{"compound": "GdY7Si8O28", "space_group": "P1", "method": "r2SCAN meta-GGA", "density [g/cm³]": 4.28, "energy above competing phases [meV/atom]": 5, "cohesive energy [eV/atom]": 6.90}
{"compound": "Ta4Pt2C3", "space_group": "P-3m1", "method": "r2SCAN meta-GGA", "density [g/cm³]": 16.21, "energy above competing phases [meV/atom]": 106, "cohesive energy [eV/atom]": 7.92, "states at Fermi level [per eV per atom]": 0.37}
{"compound": "Rh5IrAs3", "space_group": "Imm2", "method": "r2SCAN meta-GGA", "density [g/cm³]": 11.15, "energy above competing phases [meV/atom]": 38, "cohesive energy [eV/atom]": 5.22, "states at Fermi level [per eV per atom]": 0.31}
{"compound": "ThZnAsN", "space_group": "R-3m", "method": "r2SCAN meta-GGA", "density [g/cm³]": 8.37, "energy above competing phases [meV/atom]": -153, "cohesive energy [eV/atom]": 5.08}